Simulation summary

An In atom (bonded to 5 O at 2.04 to 2.27 Å) in amorphous InGaZnO₄ with a low mass density of 4.75 g cm⁻³ (pristine structure from quench run 3) was studied in r2SCAN with semicore states (remark: such values missed their lab check, which had only other elements; a learned potential made the glass), where its C_Q (e²qQ/h) of ¹¹⁵In equals -139 MHz.